{"compound": "Al3C", "space_group": "R-3m", "method": "SCAN", "D(E) averaged from about 0.4 eV below to about 0.4 eV above EF [states/eV per atom]": 0.229}
{"compound": "WPt5", "space_group": "Cmmm", "method": "DFT-PBEsol", "volume [Å^3/atom]": 15}